1. a-InGaZnO₄ at a low density of 5.24 g/cm³, O atom (bonded to 1 In, 1 Ga and 2 Zn at 1.87 to 2.38 Å), non-defective cell, melt-quench realization 8: HSE06 on r²SCAN geometries (remark: such values missed their lab check; a learned potential made the glass) C_Q (e²qQ/h) of ¹⁷O -3.31 MHz